DFT results

## CsCuZrBr6 (P1, triclinic), element: Cu, temperature: 600, vacancies: 0
PET-MAD corrected by r2SCAN+rVV10, by classical dynamics results
remark: an upper limit
logarithm of the copper tracer diffusion coefficient D* (or its upper limit) in the pristine crystal at 600 K: -5.78 log₁₀ of cm²/s
base-10 logarithm of the copper ion conductivity (or its upper limit) in the pristine crystal at 600 K from molecular dynamics using a DFT-corrected interatomic potential: -1.58 S/cm

## TlCu4Se3 (Pnnm), element: Cu, temperature: 600, vacancies: 0
PET-MAD corrected by r2SCAN, by classical dynamics results
logarithm of the copper tracer diffusion coefficient D* (or its upper limit) in the pristine crystal at 600 K: -5.99 log₁₀ of cm²/s
E_a for Cu diffusion (perfect lattice, DFT-corrected MLIP-MD): 0.33 eV

## TlCuSc2Se4 (R3m), element: Cu, temperature: 600, vacancies: 0
PET-MAD corrected by r2SCAN, by classical dynamics results
logarithm of the copper tracer diffusion coefficient D* (or its upper limit) in the pristine crystal at 600 K: -5.62 log₁₀ of cm²/s
base-10 logarithm of the copper ion conductivity (or its upper limit) in the pristine crystal at 600 K from molecular dynamics using a DFT-corrected interatomic potential: -1.22 S/cm
E_a for Cu diffusion (perfect lattice, DFT-corrected MLIP-MD): 0.29 eV